{"compound": "KLiTe", "space_group": "P4/nmm", "method": "AMSET without the carriers' screening of phonons (r2SCAN's bands fitted to HSE06's, with spin-orbit coupling)", "mobility of holes at 600 K by AMSET [cm²/(V s)]": 4, "peak power factor with holes at 600 K by AMSET [μW/(cm K²)]": 2.3, "Seebeck coefficient with 10¹⁹ holes per cm³ at 600 K by AMSET [μV/K]": 407, "peak figure of merit with holes at 600 K for an assumed lattice": 0.13, "mobility of holes at 600 K by AMSET along the second-best axis [cm²/(V s)]": 5, "rate at which polar phonons scatter holes in the pure crystal at 600 K [per ps]": 462.9}
{"compound": "K3SbSe3", "space_group": "P2_13", "method": "AMSET without the carriers' screening of phonons (r2SCAN's bands fitted to HSE06's, with spin-orbit coupling)", "mobility of holes at 600 K by AMSET [cm²/(V s)]": 0.0, "peak power factor with holes at 600 K by AMSET [μW/(cm K²)]": 0.6, "Seebeck coefficient with 10¹⁹ holes per cm³ at 600 K by AMSET [μV/K]": 578, "peak figure of merit with holes at 600 K for an assumed lattice": 0.04, "mobility of holes at 600 K by AMSET along the second-best axis [cm²/(V s)]": 0.0, "rate at which polar phonons scatter holes in the pure crystal at 600 K [per ps]": 842.9}
{"compound": "AgCuCdSiTe4", "space_group": "I-4", "method": "AMSET without the carriers' screening of phonons (r2SCAN's bands fitted to HSE06's, with spin-orbit coupling)", "mobility of holes at 600 K by AMSET [cm²/(V s)]": 62, "peak power factor with holes at 600 K by AMSET [μW/(cm K²)]": 19.9, "Seebeck coefficient with 10¹⁹ holes per cm³ at 600 K by AMSET [μV/K]": 354, "peak figure of merit with holes at 600 K for an assumed lattice": 0.74, "mobility of holes at 600 K by AMSET along the second-best axis [cm²/(V s)]": 58, "rate at which polar phonons scatter holes in the pure crystal at 600 K [per ps]": 51.7}
{"compound": "ordered Sn0.5Ge0.5Se", "space_group": "Pmc2_1", "method": "AMSET without the carriers' screening of phonons (r2SCAN's bands fitted to HSE06's, with spin-orbit coupling)", "mobility of holes at 600 K by AMSET [cm²/(V s)]": 17, "peak power factor with holes at 600 K by AMSET [μW/(cm K²)]": 10.8, "Seebeck coefficient with 10¹⁹ holes per cm³ at 600 K by AMSET [μV/K]": 388, "peak figure of merit with holes at 600 K for an assumed lattice": 0.44, "mobility of holes at 600 K by AMSET along the second-best axis [cm²/(V s)]": 18, "rate at which polar phonons scatter holes in the pure crystal at 600 K [per ps]": 148.1}
{"compound": "In2GeS", "space_group": "I-42d", "method": "AMSET without the carriers' screening of phonons (r2SCAN's bands fitted to HSE06's, with spin-orbit coupling)", "mobility of holes at 600 K by AMSET [cm²/(V s)]": 13, "peak power factor with holes at 600 K by AMSET [μW/(cm K²)]": 38.1, "Seebeck coefficient with 10¹⁹ holes per cm³ at 600 K by AMSET [μV/K]": 542, "peak figure of merit with holes at 600 K for an assumed lattice": 1.23, "mobility of holes at 600 K by AMSET along the second-best axis [cm²/(V s)]": 13, "rate at which polar phonons scatter holes in the pure crystal at 600 K [per ps]": 99.3}
{"compound": "Ag2ZnSiO4", "space_group": "Pc", "method": "AMSET without the carriers' screening of phonons (r2SCAN's bands fitted to HSE06's, with spin-orbit coupling)", "mobility of holes at 600 K by AMSET [cm²/(V s)]": 0.0, "peak power factor with holes at 600 K by AMSET [μW/(cm K²)]": 1.6, "Seebeck coefficient with 10¹⁹ holes per cm³ at 600 K by AMSET [μV/K]": 606, "peak figure of merit with holes at 600 K for an assumed lattice": 0.09, "mobility of holes at 600 K by AMSET along the second-best axis [cm²/(V s)]": 0.0, "rate at which polar phonons scatter holes in the pure crystal at 600 K [per ps]": 738.4}
{"compound": "2H-GaS", "method": "AMSET without the carriers' screening of phonons (r2SCAN's bands fitted to HSE06's, with spin-orbit coupling)", "mobility of holes at 600 K by AMSET [cm²/(V s)]": 24, "peak power factor with holes at 600 K by AMSET [μW/(cm K²)]": 7.0, "Seebeck coefficient with 10¹⁹ holes per cm³ at 600 K by AMSET [μV/K]": 363, "peak figure of merit with holes at 600 K for an assumed lattice": 0.34, "mobility of holes at 600 K by AMSET along the second-best axis [cm²/(V s)]": 7, "rate at which polar phonons scatter holes in the pure crystal at 600 K [per ps]": 124.1}
{"compound": "2H-LiNbSe2", "space_group": "P6_3/mmc", "method": "AMSET without the carriers' screening of phonons (r2SCAN's bands fitted to HSE06's, with spin-orbit coupling)", "mobility of holes at 600 K by AMSET [cm²/(V s)]": 72, "peak power factor with holes at 600 K by AMSET [μW/(cm K²)]": 19.4, "Seebeck coefficient with 10¹⁹ holes per cm³ at 600 K by AMSET [μV/K]": 318, "peak figure of merit with holes at 600 K for an assumed lattice": 0.59, "mobility of holes at 600 K by AMSET along the second-best axis [cm²/(V s)]": 76, "rate at which polar phonons scatter holes in the pure crystal at 600 K [per ps]": 38.1}
{"compound": "InO(OH)", "space_group": "Pmn2_1", "method": "AMSET without the carriers' screening of phonons (r2SCAN's bands fitted to HSE06's, with spin-orbit coupling)", "mobility of holes at 600 K by AMSET [cm²/(V s)]": 1, "peak power factor with holes at 600 K by AMSET [μW/(cm K²)]": 4.2, "Seebeck coefficient with 10¹⁹ holes per cm³ at 600 K by AMSET [μV/K]": 609, "peak figure of merit with holes at 600 K for an assumed lattice": 0.24, "mobility of holes at 600 K by AMSET along the second-best axis [cm²/(V s)]": 1, "rate at which polar phonons scatter holes in the pure crystal at 600 K [per ps]": 719.5}
{"compound": "ordered Ga0.5Al0.5N", "space_group": "Pna2_1", "system": "temperature: 600, bands: hse06, carriers: holes, doping: 19", "method": "AMSET without the carriers' screening of phonons (r2SCAN's bands fitted to HSE06's, with spin-orbit coupling)", "mobility of holes at 600 K by AMSET [cm²/(V s)]": 7, "mobility of holes at 600 K by AMSET along the second-best axis [cm²/(V s)]": 5, "share of polar phonons in the pure crystal's scattering of holes at 600 K [%]": 89, "rate at which polar phonons scatter holes in the pure crystal at 600 K [per ps]": 133.2, "mobility with 10¹⁹ holes per cm³ at 600 K by AMSET [cm²/(V s)]": 5, "conductivity with 10¹⁹ holes per cm³ at 600 K by AMSET [S/cm]": 8}
{"compound": "NaGaS2", "space_group": "I-42d", "method": "AMSET without the carriers' screening of phonons (r2SCAN's bands fitted to HSE06's, with spin-orbit coupling)", "mobility of holes at 600 K by AMSET [cm²/(V s)]": 3, "peak power factor with holes at 600 K by AMSET [μW/(cm K²)]": 1.6, "Seebeck coefficient with 10¹⁹ holes per cm³ at 600 K by AMSET [μV/K]": 381, "peak figure of merit with holes at 600 K for an assumed lattice": 0.09, "mobility of holes at 600 K by AMSET along the second-best axis [cm²/(V s)]": 2, "rate at which polar phonons scatter holes in the pure crystal at 600 K [per ps]": 390.7}
{"compound": "CdGaSbTe", "space_group": "Pca2_1", "system": "temperature: 600, bands: hse06, carriers: holes, doping: 19", "method": "AMSET without the carriers' screening of phonons (r2SCAN's bands fitted to HSE06's, with spin-orbit coupling)", "mobility of holes at 600 K by AMSET [cm²/(V s)]": 53, "mobility of holes at 600 K by AMSET along the second-best axis [cm²/(V s)]": 52, "share of polar phonons in the pure crystal's scattering of holes at 600 K [%]": 92, "rate at which polar phonons scatter holes in the pure crystal at 600 K [per ps]": 57.5, "mobility with 10¹⁹ holes per cm³ at 600 K by AMSET [cm²/(V s)]": 43, "conductivity with 10¹⁹ holes per cm³ at 600 K by AMSET [S/cm]": 69}